formula	symmetry	method	remark	result
InLa6Sb2Te3	C2/m	r2SCAN+rVV10	-	La 5d projected DOS at the Fermi level (states/eV per La atom) 0.51; La 4f projected DOS at the Fermi level (states/eV per La atom) 0.079; In 5s projected DOS at the Fermi level (states/eV per In atom) 0.002; In 5p projected DOS at the Fermi level (states/eV per In atom) 0.56; Sb 5s projected DOS at the Fermi level (states/eV per Sb atom) 0.001; Sb 5p projected DOS at the Fermi level (states/eV per Sb atom) 0.070
Au2GeTe3	Cmc2_1	r2SCAN+rVV10	-	average volume of gold atoms by Bader partitioning 28.8 Å³; average volume of germanium atoms by Bader partitioning 21.7 Å³; average volume of tellurium atoms by Bader partitioning 33.3 Å³
TcTlZr2	P4/mmm	DFT (r2SCAN)	-	R(450 nm) 57 %; R(550 nm) 57 %; R(633 nm) 59 %; R(650 nm) 60 %
SnVCl6	P-31c	r2SCAN+U+rVV10	-	maximum spin moment within an atomic sphere 2.39 Bohr magnetons
In5IrSr	P4/mmm	DFT (r2SCAN)	metallic, and in good metals electrons carry most of the heat	Pugh's ratio B/G 1.67; speed of sound (longitudinal) 3.69 km s⁻¹; shear wave velocity 2.13 km s⁻¹; Debye velocity 2.36 km s⁻¹; Debye temperature θD 242 K; minimum phonon thermal conductivity 0.52 W m-1 K-1
CuMgSn	P6_3mc	DFT (r2SCAN)	-	average QTAIM charge of Mg 1.58 e; average QTAIM charge of Cu -0.81 e; average QTAIM charge of Sn -0.77 e
AuIn4	Ccce	DFT (r2SCAN)	-	average QTAIM charge of Au -1.09 e; average QTAIM charge of In 0.27 e
CuNiY2	P2_1/m	DFT (r2SCAN)	-	Y 4d projected DOS at the Fermi level (states/eV per Y atom) 0.79; Ni 3d projected DOS at the Fermi level (states/eV per Ni atom) 0.26; Cu 3d projected DOS at the Fermi level (states/eV per Cu atom) 0.058
SrMg9Ga2	I41/amd	DFT (r2SCAN)	-	real part ε1 of the complex permittivity for 633 nm light -22; imaginary relative permittivity (2nk) at 633 nm 23
AlAsSe4	C2/c	r2SCAN with spin–orbit coupling	-	VB spin splitting 0.00 meV; valence-band spin-splitting constant 0.00 eV Å; spin-splitting energy ΔE (CB) 0.00 meV; conduction-band spin-splitting coefficient α 0.00 eV Å
C26H22N6	P-1	r2SCAN+rVV10	-	rigidity modulus 8.0 GPa; Young's modulus 20.0 GPa; Poisson ratio 0.26; ρ 1.44 g/cm3; bulk modulus 13.3 GPa; elastic anisotropy index Aᵁ 1.6
CrFeRh6	P4/mmm	DFT (r2SCAN)	-	bulk modulus K 238 GPa
VMoRh6	P-6m2	DFT (r2SCAN)	-	bulk modulus K 288 GPa
AuCu4La2Sn3	P-4m2	DFT (r2SCAN)	-	plasma energy 4.17 eV; root-mean-square Fermi velocity 5.52 ×10⁵ m/s; bulk resistivity × electron mean free path 19.1 ×10⁻¹⁶ Ω m²; lowest Drude plasma frequency 3.22 eV; ωp,max 4.57 eV; ρλ along the most favorable axis 16.3 ×10⁻¹⁶ Ω m²
BiFO6Ta2	Imma	DFT (r2SCAN)	-	average volume of bismuth atoms by Bader partitioning 17.3 Å³; average volume of tantalum atoms by Bader partitioning 9.0 Å³; average volume of oxygen atoms by Bader partitioning 14.5 Å³; average volume of fluorine atoms by Bader partitioning 17.4 Å³
B2FeNi	Amm2	DFT (r2SCAN)	-	enthalpy of formation -0.26 eV/atom
Nb2CAs MAX phase	P63/mmc	DFT (r2SCAN)	-	EFG Vzz (Nb) 1.39 ×10²¹ V/m²; ηQ(Nb) 0.00; Nb quadrupolar coupling magnitude 10.8 MHz; position of the highest-frequency peak in the niobium NQR spectrum 1.79 MHz; EFG Vzz (C) 0.26 ×10²¹ V/m²; ηQ(C) 0.00
Au5Ni3	Cmmm	DFT (r2SCAN)	-	average volume of nickel atoms by Bader partitioning 11.1 Å³; average volume of gold atoms by Bader partitioning 17.4 Å³
CaCu2La2O7	I4/mmm	hybrid DFT (HSE06)	-	highest Cu on-site moment magnitude within atom-centered spheres 0.96 Bohr magnetons
Cl3NdY	C2/m	hybrid DFT (HSE06)	4f levels left out	calculated energy gap 1.10 eV
Ba2GeSn3Zn4	P-4m2	DFT (r2SCAN)	-	Ba 5d projected DOS at the Fermi level (states/eV per Ba atom) 0.21; Zn 3d projected DOS at the Fermi level (states/eV per Zn atom) 0.011; Sn 5s projected DOS at the Fermi level (states/eV per Sn atom) 0.027; Sn 5p projected DOS at the Fermi level (states/eV per Sn atom) 0.42; Ge 4s projected DOS at the Fermi level (states/eV per Ge atom) 0.069; Ge 4p projected DOS at the Fermi level (states/eV per Ge atom) 0.50
CeRu4P12	Im-3	DFT (r2SCAN)	-	Pugh's ratio B/G 1.46; speed of sound (longitudinal) 7.58 km s⁻¹; shear wave velocity 4.54 km s⁻¹; Debye velocity 5.02 km s⁻¹; Debye temperature θD 600 K; minimum phonon thermal conductivity 1.5 W m-1 K-1
B3ErMo	P2_1/m	DFT (r2SCAN)	-	absorption cross section per particle volume (C_abs/V) for a small sphere immersed in water, 400 to 700 nm 15 μm²/μm³; absorption cross section per particle volume (C_abs/V) for a small sphere immersed in water, 700 to 1350 nm 5.6 μm²/μm³
Ce2LaS6Y3	C2/m	DFT (r2SCAN)	-	NN Y–S separation 2.76 Å; NN Ce–S separation 2.90 Å; NN La–S separation 2.92 Å